Simulation summary

ωB97M-V//ωB97X-D3(BJ) predicts that the gas-phase dissociation AlMe2(hmds)⁺ → AlMe2⁺ + hmds (hmds: bis(trimethylsilyl)amido) (remark: not checked against measurements) has a ΔE of dissociation at 0 K of 3.04 eV. ωB97M-V//ωB97X-D3(BJ) predicts that the gas-phase dissociation V(NtBu)H3⁺ (rearranged) → VH3 + NtBu⁺ (rearranged) (remark: not checked against measurements; unsure, as CCSD(T) disagrees; the double hybrid and the other functionals disagree; spin-contaminated; lacks the spin-orbit correction) has a ΔE of dissociation at 0 K of 3.68 eV.